Task: estimate the DFT-PBEsol result for strontium ruthenium niobium oxide (Sr₂RuNbO₆) [C2/m].
Answer: density of states within about 0.2 eV of the Fermi level 0.335 states/eV per atom, spin polarisation near the Fermi level -72.30 % and largest spin moment on one atom 0.747 μB

Task: estimate the DFT-PBEsol result for matlockite-type BaFBr (-2.4% uniaxial strain along [110]) (remark: without LO-TO splitting).
Answer: highest zone-center phonon frequency 266 cm⁻¹

Task: estimate the PET-OMat-S (machine-learned potential) result for intermetallic MnPb [P2₁3] (remark: not the ground state).
Answer: volume 21.4 Å³ per atom

Task: estimate the MACE-MPA-0 (machine-learned potential) result for molybdenum zirconium chromium nitride (MoZrCrN₃) [P3m1] (remark: not the ground state).
Answer: shear modulus (Hill average) 73.35 GPa, Young's modulus (Hill average) 198.2 GPa, elastic constant C11 330.9 GPa, elastic constant C12 163.4 GPa, elastic constant C13 175.1 GPa and elastic constant C33 303.3 GPa

Task: estimate the DFT-PBE result for WSiC2 [P63mc] (at 5 GPa).
Answer: density of states within about 0.2 eV of the Fermi level 0.455 states/eV per atom

Q: What does PET-MAD-S 1.6 (machine-learned potential) give for zirconium vanadium silicide (ZrVSi₂) [R3̄m] (remark: doubtful: it relaxed to a cell whose proportions differ from the given one's by over 8%)?
A: The bulk modulus is 133 GPa.

Task: estimate the DFT-PBEsol result for LiAgSiSe₃ [Cc] (at 6 GPa).
Answer: density 5.518 g/cm³, mean distance to the nearest neighbour 2.352 Å and mean distance from the Si site to its 3 nearest neighbours 2.272 Å

Q: What does DFT-PBE give for intermetallic MnFeCo₃Ni₃ [P4̄m2] (+2% biaxial strain in the (001) plane)?
A: The volume is 11.3 Å³ per atom.

Task: estimate the GW (G0W0@PBE) result for Ge2HfSiN4O2 [P1].
Answer: calculated band gap 4.64 eV

Task: estimate the DFT-PBE result for lithium niobium bismuth oxide (Li₂NbBiO₆) [R3] (-1% biaxial strain in the (0001) plane).
Answer: calculated smallest direct gap 1.705 eV

Q: What does r2SCAN+rVV10 give for hafnium tin sulfide (HfSnS₄) [P2/m] (+3% biaxial strain in the (100) plane)?
A: The energy relative to the unstrained cell is 18.97 meV/atom and the mean in-plane stress, positive in tension is 4.324 GPa.

Q: What does AM05 give for intermetallic SrAg₂ZrSn₂ [R3m] (-0.8% biaxial strain in the (0001) plane)?
A: The calculated band gap is 0.00 eV.

Q: What does DFT-HSE06 give for Li2TaNbO6 [R3]?
A: The calculated smallest direct gap is 5.043 eV.

Q: What does DFT-PBEsol give for intermetallic HfZrTi₂Cr₈ [P3m1]?
A: The density of states within about 0.4 eV of the Fermi level is 0.866 states/eV per atom.

Q: What does DFT-PBEsol give for intermetallic SnAg₂Cd [Fm3̄m] (at 12 GPa)?
A: The density of states within about 0.2 eV of the Fermi level is 0.314 states/eV per atom.

Q: What does DFT-PBE give for intermetallic NbMn [R3̄m] (+1.5% shear strain between [1-100] and [0001])?
A: The mean distance to the nearest neighbour is 2.579 Å, the shortest distance from Mn to its first shell of neighbours is 2.579 Å and the longest distance from Mn to its first shell of neighbours is 2.608 Å.